Computed values

| formula | case | method | remark | result |
|---|---|---|---|---|
| amorphous ternary oxide containing indium and gallium in a mole ratio of 1 to 2 | O atom (bonded to 2 In and 1 Ga; to 2 In and 2 Ga without the defect; 3.59 Å from the defect) at interstitial H (charge +1; as a hydroxyl; nearest metals Ga at 2.4 Å, In at 2.8 Å, Ga at 2.8 Å, In at 3.0 Å and Ga at 3.1 Å) | HSE06 on r²SCAN geometries | such values missed their lab check; a learned potential made the glass | ¹⁷O C_Q 5.23 MHz |
| amorphous ternary oxide containing indium and zinc in a mole ratio of 1 to 1 | O atom (bonded to 4 In; 3.51 Å from the defect) at an O vacancy with one H 4.1 Å away (charge -1; as H on metal; the missing O was bonded to 2 In and 2 Zn; the metals nearest to the vacant site are Zn at 1.6 Å, In at 1.8 Å, In at 2.5 Å, In at 3.1 Å and Zn at 3.3 Å) | LAK on r²SCAN geometries | such values missed their lab check; a learned potential made the glass; metals trap two of the electrons, and in HSE06 such forms are almost never as stable as charge +1 | ¹⁷O C_Q 2.28 MHz |
| glassy Ga₂O₃ | O atom (bonded to 3 Ga; 2.82 Å from the defect) at interstitial H (charge +1; as a hydroxyl; nearest metals Ga at 2.4 Å, Ga at 2.5 Å, Ga at 2.8 Å, Ga at 3.0 Å and Ga at 3.1 Å) | r²SCAN | such values missed their lab check; a learned potential made the glass; includes a lasting rearrangement of the glass | ¹⁷O C_Q 5.17 MHz; quadrupolar asymmetry 0.43 |
| amorphous ternary oxide containing indium and gallium in a mole ratio of 2 to 1 | O atom (bonded to 2 In and 1 Ga; 3.02 Å from the defect) at an O vacancy (charge 0; the missing O was bonded to 2 In and 1 Ga; nearest metals In at 1.7 Å, Ga at 1.9 Å, In at 2.4 Å, In at 3.4 Å and In at 3.4 Å) | HSE06 on r²SCAN geometries | such values missed their lab check; a learned potential made the glass; it may ionize in a larger cell | ¹⁷O C_Q 4.59 MHz |